crystal & functional & γ [J/m^2] & clearing threshold in Δμ [eV] & average surface stress [N/m] & chemical-potential margin to the nearest phase boundary [eV] & seg. energy [eV] \\
\hline
Si in the Ge(001) surface at a strain of +1.5% and Bi chemical potential Δμ = −0.04 eV & VASP (PBE) & 0.302 & -0.588 & -0.107 & 0.55 & 0.0901 \\